Simulation summary

Crystal & Symmetry & Case & Functional & Remark & Result \\
\hline
Co5Ge3 & Cmmm & +1.2% biaxial strain in the (010) plane & GAM & - & mean density of states in a window of roughly ±0.2 eV centred on E_F 0.817 states/eV per atom; degree of spin polarisation around E_F -36.62 %; maximum atom-resolved spin moment 1.119 Bohr magnetons \\
orthorhombic Ni3Au3Ga2 & Pmmm & - & HSE & - & mean density of states in a window of roughly ±0.2 eV centred on E_F 0.294 states/eV per atom; G_H 39.84 GPa; aggregate Young's modulus Y (VRH) 110.5 GPa; Voigt-Reuss-Hill Poisson ratio ν_VRH 0.387; polycrystalline longitudinal elastic wave velocity v_l 4.000 km s⁻¹; transverse wave speed c_T in a polycrystalline solid 1.721 km s⁻¹ \\
hexagonal Ni3C & P6_322 & under biaxial strain of +0.75% in the (10-10) plane & r²SCAN+rVV10 & - & mean density of states in a window of roughly ±0.2 eV centred on E_F 0.617 states/eV per atom \\
trigonal Al4N2AsSb & P3m1 & under 20 GPa pressure & GGA-PBEsol & - & mean density of states in a window of roughly ±0.2 eV centred on E_F 0.239 states/eV per atom \\
cubic CsKMoBr6 & F-43m & lattice fixed to that of CsKUBr6 & LDA+U & - & mean density of states in a window of roughly ±0.2 eV centred on E_F 0.639 states/eV per atom; degree of spin polarisation around E_F 100 %; maximum atom-resolved spin moment 1.336 Bohr magnetons \\
tetragonal CrRhPd6 & P4/mmm & - & optB86b-vdW & not the ground state; doubtful & mean density of states in a window of roughly ±0.2 eV centred on E_F 1.499 states/eV per atom; degree of spin polarisation around E_F 31.07 %; maximum atom-resolved spin moment 2.884 Bohr magnetons \\
hexagonal GeSe & P6_3/mmc & - & DFT-LDA & - & mean density of states in a window of roughly ±0.2 eV centred on E_F 0.250 states/eV per atom; Fermi velocity averaged over the Fermi surface 5.247 10⁵ m/s \\
trigonal Ir2AgCuAl6 & P3m1 & lattice fixed to that of Ni2AgCuAl6 & DFT-LDA & - & mean density of states in a window of roughly ±0.2 eV centred on E_F 0.251 states/eV per atom \\
tetragonal Ti2Nb3Ru5 & P4/mmm & - & TM & - & mean density of states in a window of roughly ±0.2 eV centred on E_F 0.916 states/eV per atom \\
trigonal Ga3PBiSb & P3m1 & - & GGA-PBEsol & - & mean density of states in a window of roughly ±0.2 eV centred on E_F 0.108 states/eV per atom \\
NiAs-type TiS & - & under 3 GPa pressure & HSE & doubtful: the average over energy may be far from the value at the Fermi level itself, and can even change the other way & mean density of states in a window of roughly ±0.2 eV centred on E_F 0.337 states/eV per atom \\
orthorhombic ordered TaGa0.75Al0.25 & Pmm2 & - & HSE & - & mean density of states in a window of roughly ±0.2 eV centred on E_F 0.198 states/eV per atom \\
monoclinic Cr2Rh2CoNi & Pm & - & MS2 & - & mean density of states in a window of roughly ±0.2 eV centred on E_F 1.018 states/eV per atom \\
CoRh4 & I4/m & - & SCAN & - & mean density of states in a window of roughly ±0.2 eV centred on E_F 1.226 states/eV per atom; degree of spin polarisation around E_F -4.08 %; maximum atom-resolved spin moment 2.226 Bohr magnetons \\
Nb2Ni5Al & Pmmm & - & r²SCAN & - & mean density of states in a window of roughly ±0.2 eV centred on E_F 1.079 states/eV per atom \\
IrRhSn4 & P4/mmm & - & GGA-PBEsol & - & mean density of states in a window of roughly ±0.2 eV centred on E_F 0.400 states/eV per atom \\